DFT (r2SCAN) run on In-Ga-O in the amorphous phase (In:Ga at. ratio 1:5), Ga atom (bonded to 5 O; 2.50 Å from the defect) at interstitial H (charge -1; as a hydroxyl; nearest metals Ga at 2.5 Å, Ga at 2.5 Å, Ga at 2.7 Å, Ga at 3.0 Å and Ga at 3.1 Å) (remark: such values missed their lab check; a learned potential made the glass; metals trap two of the electrons, and in HSE06 such forms are almost never as stable as charge +1; includes a lasting rearrangement of the glass) finished: gallium-71 quadrupolar coupling C_Q = 18.8 MHz, quadrupolar asymmetry parameter ηQ = 0.62
r2SCAN+rVV10//rev-vdW-DF2 run on the reaction CHCHCHCH* → CHCHCHC* + H* on Mo(110) (remark: not checked against measurements) finished: ΔEr (each adsorbed species calculated separately) = -0.42 eV
rev-vdW-DF2 run on the reaction AlBrI* → AlBr* + I* on Al/Sc-terminated Al3Sc(111) (remark: this method missed its lab check) finished: forward barrier Ea,fwd, referenced to the adsorbed reactant = 0.05 eV
rev-vdW-DF2//r2SCAN+rVV10 run on H/Si(001)-(2×1) with one C atom at the nearest like surface site not directly bonded to the active site, reaction H* + H* → H2(g) (recombinative desorption) at the two atoms of one dimer (Si-H and Si-H), 2.36 nm² cell (remark: r2SCAN+rVV10 missed its lab check on barriers) finished: E_act = 2.49 eV, activation energy of the reverse reaction starting from the adsorbed products = 0.60 eV
optB88-vdW//r2SCAN+rVV10 run on clean CoSi2(111) terminated by a Si-Co-Si trilayer, HfCl4 adsorbed, 1.10 nm² cell (remark: not checked against measurements) finished: ΔE_ads for the molecularly adsorbed state (negative = stable) = -0.77 eV
HSE06 ΔSCF on r2SCAN geometries run on amorphous multicomponent oxide with In, Ga and Zn cations in a mole ratio of 1:4:1, O atom (neighbours Ga at 1.89 Å (which has 4 O), Ga at 1.90 Å (5 O), In at 2.18 Å (6 O)), defect-free, quenched sample 1 (remark: not checked against measurements; a learned potential made the glass) finished: ΔBE(O 1s) relative to the O mean in the defect-free film = 0.05 eV
scalar-relativistic r2SCAN run on an isolated pair of neutral Ar and Cu atoms, lowest electronic state found, relative to the separate atoms (remark: not checked against measurements) finished: pair interaction energy at an interatomic distance of 1.8 Å = 1.671 eV, pair interaction energy at an interatomic distance of 2 Å = 0.638 eV, pair interaction energy at an interatomic distance of 2.2 Å = 0.256 eV, pair interaction energy at an interatomic distance of 2.4 Å = 0.110 eV, pair interaction energy at an interatomic distance of 2.6 Å = 0.048 eV, pair interaction energy at an interatomic distance of 2.8 Å = 0.017 eV
LAK on r2SCAN geometries run on amorphous multicomponent oxide with In, Ga and Zn cations in a mole ratio of 4:1:1, O atom (bonded to 3 In and 1 Ga; 3.72 Å from the defect) at an O vacancy (charge 0; the missing O was bonded to 3 In and 1 Zn; nearest metals In at 1.7 Å, In at 2.1 Å, Zn at 2.3 Å, In at 2.4 Å and Zn at 3.3 Å) (remark: such values missed their lab check; a learned potential made the glass; it may ionize in a larger cell) finished: electric quadrupole coupling constant C_Q of the O-17 nucleus = 1.91 MHz